[DFT-PBE] cubic perovskite cesium cadmium fluoride, +1.2% uniaxial strain along [001] (remark: doubtful): hole conductivity effective mass (directional harmonic mean) = 1.119 m_0
[DFT (LDA)] carbon (space group Fd-3m, cubic), +1.5% biaxial strain in the (001) plane (remark: without LO-TO splitting): highest Γ-point phonon frequency = 1307 cm⁻¹ [measured: unstrained C (diamond, Fd-3m): highest zone-centre phonon 1332 cm⁻¹ (single crystal, Raman)]
[PET-OMat-S (machine-learned potential)] AlNi6Pd (space group P4/mmm, tetragonal), -0.8% biaxial strain in the (001) plane: energy relative to the unstrained structure = 0.984 meV atom⁻¹, half-trace of the in-plane stress tensor (compression negative) = -1.731 GPa
[DFT-PBEsol] cupric oxide (space group P4_2/mmc, tetragonal): average DOS within approximately ±0.2 eV of the Fermi level = 0.548 states/eV per atom, average Fermi velocity = 3.050 10⁵ m/s